DFT results

Task: estimate the r2SCAN on HSE06 geometries result for a Be atom occupying an Al lattice site paired with an Al-site vacancy in AlN (charge -1, spin 3/2, about Cs symmetry, nucleus: Al with 4 N at 1.87 to 1.91 Å, 3.67 Å from the atom with the most spin, mean of 2 alike) (remark: a state with opposed spins is lower; the ground state is unsure).
Answer: aluminum-27 nuclear quadrupole coupling eQV_zz/h 4.32 MHz and spin-up minus spin-down electron count in the atom's Voronoi cell -0.001 electrons